DFT results

1. Mg6SO3Se2 (P1), at 3 GPa: DFT (PBEsol) lowest zone-centre optic mode frequency (negative when imaginary) 55.97 cm^-1, direction-averaged optical dielectric constant 4.796, orientationally averaged refractive index in the long-wavelength limit 2.190
2. MoPdGeSi (#31): DFT (PBEsol) lowest zone-centre optic mode frequency (negative when imaginary) 104.6 cm^-1
3. rhombohedral Al4C3 (R-3m), -1.2% uniaxial strain along [11-20]: DFT (r2SCAN) lowest zone-centre optic mode frequency (negative when imaginary) 178.3 cm^-1, average κL at room temperature 29.48 W/(m K), lattice thermal conductivity κ⊥ (normal to c) at room temperature 30.60 W/(m K), κL,c(300 K) 27.25 W/(m K), isotropic average of the lattice thermal conductivity tensor at room temperature in the absence of isotopic disorder 29.54 W/(m K)
4. HgZn5S5Se (#156): DFT (PBEsol) lowest zone-centre optic mode frequency (negative when imaginary) 26.03 cm^-1